Within PET-MAD, on structures that it relaxed and DFT didn't, the cobalt triphosphide (100) surface (Im-3, cubic) (remark: on the first side of (100), C next to Co, H to Co and P) is found to have an activation energy for dissociative chemisorption of CH4(g) (ML potential energies and geometries) of 1.17 eV, a CH4 dissociation barrier from the adsorbed state, with energies and relaxed structures from a machine-learned interatomic potential of 1.27 eV, an E_TS for CH4 dissociation (relaxed and evaluated with an ML potential) of 1.17 eV and a CH4 dissociation final-state energy E_FS (adjacent fragments, ML potential energies and geometries) of 1.16 eV. Sr3Sc4O9 (R3, rhombohedral) was studied in r2SCAN+rVV10, where its compression modulus equals 137 GPa.